DFT (PBEsol) gives Hf2Co2Zn [P4/mbm] a formation energy per atom of -0.35 eV/atom.